Simulation summary

rev-vdW-DF2 run on amorphous SiO₂ with 4.1 OH/nm², band of the N-C stretch of CH3 bonded to N (mixed with the C-C stretch of CH3 bonded to C; the 3rd highest in wavenumber of 3 such; 2 modes per cell) at the reacting site after the step O-H* + Hf(NEtMe)4 → O-Hf(NEtMe)3* + HNEtMe, cell covering 1.5 square nanometres (remark: such values missed their lab check in r2SCAN+rVV10; one small patch, and a learned potential made the glass; the product may have lower forms) finished: intensity-weighted ⟨ν̃_harm⟩ = 986 1/cm
r²SCAN+rVV10 run on hydrogen-terminated silicon (111) with one hydrogen atom on every surface atom, band of the C-H stretch of CH2 bonded to C and N (the higher in wavenumber of 2 such; 3 modes per cell) at the reacting site after the step Si-H* + Hf(NEtMe)4 → Si-Hf(NEtMe)3* + HNEtMe, cell covering 1.2 square nanometres (remark: the product may have lower forms) finished: intensity-weighted ⟨ν̃_harm⟩ = 3044 1/cm, 0→1 transition wavenumber (Morse oscillator estimate) = 2909 1/cm, harmonic freq. (deuterated, H → D) = 2249 1/cm